{"compound": "single Ta atom adsorbed at an A-type, square-microfaceted step of Ru(0001)", "method": "r2SCAN+rVV10", "remark": "this method missed its lab check on metal adatoms; the slab's magnetism may be an artefact", "adsorption energy at the step's foot, from the free atom (negative if bound) [eV]": -9.069}
{"compound": "isolated neutral Na–Cd atom pair", "system": "putative electronic ground state", "method": "scalar-relativistic r2SCAN", "highest occupied orbital energy (0.5 Å apart) [eV]": -4.99, "highest occupied orbital energy (0.6 Å apart) [eV]": -5.16, "highest occupied orbital energy (0.7 Å apart) [eV]": -4.31, "highest occupied orbital energy (0.8 Å apart) [eV]": -4.25, "highest occupied orbital energy (0.9 Å apart) [eV]": -4.13, "highest occupied orbital energy (1 Å apart) [eV]": -4.05}
{"compound": "gallium nitride", "system": "O_i migration, path: the lowest for long-range travel within one plane, charge 0", "method": "DFT-r2SCAN", "remark": "a rival form or path lies close; not checked against measurements", "migration barrier at a hydrostatic volume change of -1.5% [eV]": 1.779, "migration barrier at a hydrostatic volume change of +1.5% [eV]": 1.785, "migration barrier at -2% biaxial strain in the (001) plane [eV]": 2.114, "migration barrier at +2% biaxial strain in the (001) plane [eV]": 1.716, "migration barrier at -1% strain under uniaxial stress along [100] in the most favourable orientation [eV]": 1.840, "migration barrier at +1% strain under uniaxial stress along [100] in the most favourable orientation [eV]": 1.743}
{"compound": "the gas-phase reaction W(C6H6)(CO)3 → W(CO)3 + C6H6", "method": "PBE0-D3(BJ)", "remark": "not checked against measurements", "bond dissociation enthalpy at 298 K [kJ/mol]": 317.2, "reaction entropy at 298 K and 1 bar [J/(mol K)]": 167}
{"compound": "rutile magnesium fluoride", "system": "C incorporated on the F sublattice (C_F)", "method": "DFT-HSE06", "remark": "a charge may not be stable; the host's gap may be too narrow", "transition level above valence band (-2/-3) [eV]": 9.29, "transition level below conduction band (-2/-3) [eV]": 0.18}
{"compound": "reactant adduct in the vapor-phase protolysis step Al(CH3)2Cl + N2H4 → Al(NH2NH)(CH3)2 + HCl", "system": "calculated as a singlet", "method": "ωB97X-D3(BJ)", "H-Cl distance (bond that the reaction forms) [Å]": 2.55, "H-Cl Mayer bond order (bond that the reaction forms)": 0.05}
{"compound": "otherwise adsorbate-free Si(001)-(2×1)", "system": "reaction AsH* → As* + H* (decomposition of an adsorbed fragment; the group's H moves to a surface Si atom that is three or more bonds from its site) bridging neighbouring atoms of two dimers in one row (Si and Si), A = 2.36 nm² per surface cell", "method": "rev-vdW-DF2//r2SCAN+rVV10", "remark": "not checked against measurements; the path was followed in a higher electronic state; the reference surface relaxed to a lower form", "reaction energy [eV]": -0.70}
{"compound": "α-cristobalite SiO2(101) with 4.9 F per nm²", "system": "ligand transfer F* + AlCl(CH3)2 → CH3* + AlFCl(CH3), which hands CH3 to a top Si atom (originally bonded to 3 O and 1 F), 1.63 nm² cell", "method": "r2SCAN+rVV10", "length of the new C-Si bond in the product [Å]": 1.83}
{"compound": "oxygen vacancy in TaN(001)/a-Al2O3/TaN(001) stack with oxygen content raised by 4.8 atoms per nm²", "system": "site coordinated to 2 Al and 1 Ta, 2.0 Å from the electrode's surface plane at interface 1, 8.0×10¹³ cm⁻²", "method": "DFT-r2SCAN", "remark": "one site in one model; includes another atom's leaving its site", "number of Bader electrons that the electrode gains from the defect": 0.87, "shortest distance across the vacancy, Al-Al [Å]": 3.29}
{"compound": "gas-phase reaction WF6 + Si(OOH)(OSiH3)3 → W(OOSi(OSiH3)3)F5 + HF", "system": "second reactant: a molecular model of a hydroperoxide; surface modeled: silica", "method": "transition-state theory with Eckart tunneling on PW6B95-D3(BJ)//ωB97X-D3(BJ)", "remark": "not checked against measurements", "log10 of the rate constant in cm³ molecule⁻¹ s⁻¹ (100 °C, high-pressure limit)": -26.2, "log10 of the rate constant in cm³ molecule⁻¹ s⁻¹ (200 °C, high-pressure limit)": -24.1, "log10 of the rate constant in cm³ molecule⁻¹ s⁻¹ (300 °C, high-pressure limit)": -22.7, "log10 of the rate constant in cm³ molecule⁻¹ s⁻¹ (400 °C, high-pressure limit)": -21.7}
{"compound": "indium gallium zinc oxide", "space_group": "R3m", "system": "Sb incorporated on the Ga sublattice (Sb_Ga), charge-neutral defect, ordered configuration, averaged over crystal directions", "method": "HSE06 (partly with r2SCAN force constants) + T-matrix and Boltzmann transport", "remark": "the same calculation in r2SCAN missed its lab check; the real, disordered material conducts heat much less well", "threshold defect concentration (lowering the lattice thermal conductivity at 300 K by 10%) [cm⁻³]": 1.2e+19, "threshold defect concentration (lowering the lattice thermal conductivity at 300 K by 50%) [cm⁻³]": 2.6e+20}
{"compound": "amorphous In-Ga-Zn oxide (In:Ga:Zn = 5:1:6)", "system": "O atom (neighbours Zn at 1.97 Å (which has 4 O), In at 2.08 Å (6 O), In at 2.08 Å (5 O); 2.38 Å from the defect) at interstitial H (charge 0; as H on metal; nearest metals Zn at 1.7 Å, Zn at 1.7 Å, In at 3.0 Å, Ga at 3.3 Å and Zn at 3.7 Å)", "method": "HSE06 on r2SCAN geometries", "remark": "a learned potential made the glass; the structure isn't a minimum in HSE06; this form is never the stable one in HSE06", "isotropic ¹⁷O hyperfine coupling [MHz]": -39.7, "principal ¹⁷O hyperfine value (smallest in size) [MHz]": -17.0, "principal ¹⁷O hyperfine value (middle in size) [MHz]": -17.3, "principal ¹⁷O hyperfine value (largest in size) [MHz]": -84.7}
{"compound": "clean TiN(100)", "system": "C atom (bonded to H, O and C, and to Ti of the surface) of intact adsorbed MeCHO, adsorbed at a surface density of 0.86 × 10¹⁴ per cm²", "method": "r2SCAN ΔSCF on r2SCAN+rVV10 geometries", "remark": "not checked against measurements", "core-level C 1s binding-energy shift (relative to C bonded to H, O and C in gaseous MeCHO, after adding the adsorbate-free surface's work function) [eV]": -6.81, "initial-state part of the C 1s shift (relative to C bonded to H, O and C in gaseous MeCHO, after adding the adsorbate-free surface's work function) [eV]": -2.96, "final-state (screening) part of the C 1s shift (relative to C bonded to H, O and C in gaseous MeCHO, after adding the adsorbate-free surface's work function) [eV]": -3.85}
{"compound": "OH* + * → H* + O* on Pt(111), with * a surface site", "method": "rev-vdW-DF2", "O-H distance in the transition state (breaking bond) [Å]": 1.64, "magnitude of the transition state's imaginary frequency (rigid slab) [cm-1]": 758, "net Bader charge on the adsorbate in the transition state [e]": -0.49, "zero-point correction to the forward barrier [eV]": -0.15}
{"compound": "first transition state in the aqueous cleavage of the Ge-Ge bond of Ge(OH)2-Ge on an edge of a ten-atom cage cut from germanium and capped with H, as on a (100) face (a cluster model of germanium) by HF", "system": "3 further explicit waters, etchant at 1 mol/L, associative path; at this point: Ge-F forms and 2 H transfers", "method": "B3LYP-D4/C-PCM", "Ge-Ge distance (bond to the leaving group) [Å]": 2.462, "magnitude of the imaginary frequency [cm-1]": 643, "Ge-F distance (forming bond) [Å]": 2.203, "angle between the forming bond and the bond to the leaving group [degrees]": 84}
{"compound": "the gas-phase reaction GeCl3(OAc) → GeCl3 + OAc", "method": "a collision-limit estimate on PBE0-D3(BJ)", "remark": "not checked against measurements", "log10 of an upper bound on the high-pressure rate constant in s⁻¹ (200 °C)": -17.8, "log10 of an upper bound on the high-pressure rate constant in s⁻¹ (300 °C)": -11.2, "log10 of an upper bound on the high-pressure rate constant in s⁻¹ (400 °C)": -6.6}
{"compound": "the gas-phase dissociation AsH2(OSiMe3)⁻ → AsH(OSiMe3)⁻ + H", "method": "ωB97M-V//ωB97X-D3(BJ)", "remark": "not checked against measurements", "dissociation energy at 0 K [eV]": 1.76}
{"compound": "cyclo[CH2CHCHCHCHCH] adsorbed on Si-terminated C49-TiSi2(021) (axes a < c < b)", "method": "rev-vdW-DF2", "remark": "the surface itself rearranges", "shortest bond from adsorbate C to surface Ti [Å]": 2.31, "shortest bond from adsorbate C to surface Si [Å]": 1.92, "longest C-C bond length within the adsorbate [Å]": 1.55}
{"compound": "Ga dangling bond (two Sb and one O neighbours) near the interface of Al2O3 on Ga-terminated GaSb(001)", "system": "0.2 Å into the GaSb from interface 1, the upper cation-terminated (001) face of GaSb against Al2O3, total charge 0, reaction: Ga• + H2 → Ga-H + H", "method": "r2SCAN+rVV10", "remark": "one path at one site in one model; the released atom ends up bonded, not free; not checked against measurements", "energy of the initial state relative to the neutral dangling bond alone and H2 in the gas [eV]": 0.10, "energy of the transition state relative to the neutral dangling bond alone and H2 in the gas [eV]": 1.34, "reaction energy from separated reactants to separated products [eV]": 1.70}
{"compound": "bilayer of a-SiO2 on top of a-InGaZnO4", "system": "O atom (bonded to 1 Ga at 1.97 Å, 2 Zn at 1.98 to 1.99 Å and 1 In at 2.07 Å; 1.0 Å into the amorphous InGaZnO4 from the interface) in a stack", "method": "PBEsol ΔSCF on HSE06 geometries", "remark": "atoms' shifts narrowly missed their lab check; one small model of the interface", "core-level O 1s binding-energy shift (relative to the mean line inside the amorphous InGaZnO4) [eV]": 0.08, "initial-state part of the O 1s shift (relative to the mean line inside the amorphous InGaZnO4) [eV]": -0.17, "final-state (screening) part of the O 1s shift (relative to the mean line inside the amorphous InGaZnO4) [eV]": 0.25}
{"compound": "amorphous In-Zn oxide (In:Zn = 1:5)", "system": "O atom (neighbours Zn at 1.99 Å (which has 3 O), Zn at 2.12 Å (5 O), Zn at 2.15 Å (4 O), Zn at 2.21 Å (4 O), In at 2.25 Å (6 O); 2.54 Å from the defect) at an O vacancy (charge +1; the missing O was bonded to 4 Zn; nearest metals Zn at 1.8 Å, Zn at 1.9 Å, Zn at 2.0 Å, Zn at 2.5 Å and Zn at 3.2 Å)", "method": "HSE06 on r2SCAN geometries", "remark": "not checked against measurements; a learned potential made the glass; this form is never the stable one in HSE06", "isotropic ¹⁷O hyperfine coupling [MHz]": -24.6, "principal ¹⁷O hyperfine value (smallest in size) [MHz]": -17.7, "principal ¹⁷O hyperfine value (middle in size) [MHz]": -17.9, "principal ¹⁷O hyperfine value (largest in size) [MHz]": -38.2}
{"compound": "amorphous Si3N4 with 4.3 NH2 and 4.3 NH per nm²", "system": "reaction N-H* + MoO2Cl2 → N-MoO2Cl* + HCl at a full inhibitor layer of methanesulfonic acid (bound by MeSO3H + NH2* → CH3SO3* + NH3; 3.4 per nm²), less one molecule per cell,, 1.16 nm² cell, gas at 10 Pa", "method": "transition-state theory on ωB97M-V//r2SCAN+rVV10", "remark": "not checked against measurements; its edge-sharing tetrahedra may be unusually reactive; one patch of a glass that a learned potential made; the slab has a lower form; with estimated vibrations", "log10 of the net rate per site in s⁻¹, ignoring competing reactions (250 °C)": -7.0, "log10 of the net rate per site in s⁻¹, ignoring competing reactions (400 °C)": -5.7, "log10 of the net rate per site in s⁻¹, ignoring competing reactions (550 °C)": -4.8}
{"compound": "clean Cu2O(111) surface", "system": "ordered monolayer of the amine C18H39N (R-NH2 → RNH2*, R = octadecyl), molecules packed at 3.23 per nm², 1 to a cell", "method": "rev-vdW-DF2", "remark": "this kind of calculation missed its lab check; such changes were mostly too negative; a non-stoichiometric surface may be more stable; includes a rearrangement of the surface", "change in work function on coating (the step in the vacuum level, with no band bending) [eV]": -2.45}
{"compound": "bare Cu(100)", "system": "ordered monolayer of the alkyne C14H26 (R-C≡CH → RCC* + ½ H2, R = dodecyl), 3.94 molecules per nm², 1 per cell", "method": "r2SCAN+rVV10 on rev-vdW-DF2 geometries", "remark": "this kind of calculation missed its lab check; such changes were mostly too negative", "change in work function on coating [eV]": -1.59}